First-principles data

| Compound | Symmetry | Method | Result |
|---|---|---|---|
| Pb2AlOsO6 | Fm-3m, No. 225 | r²SCAN+rVV10 | density 10.34 g/cm^3; E_compound − E_competing phases 65 meV/atom; atomization energy per atom 5.30 eV atom⁻¹ |
| BaMn2UO6 | Fm-3m | r²SCAN+U | density 5.34 g/cm^3; DOS(EF) 0.26 per eV per atom |
| NaCuMnS2 | P2/m, No. 10 | PBE | density 3.77 g/cm^3; E_compound − E_competing phases -20 meV/atom; atomization energy per atom 3.64 eV atom⁻¹ |
| SrMgMn2Sn2 | P4/nmm | r²SCAN | density 4.89 g/cm^3; E_compound − E_competing phases 59 meV/atom; atomization energy per atom 3.06 eV atom⁻¹ |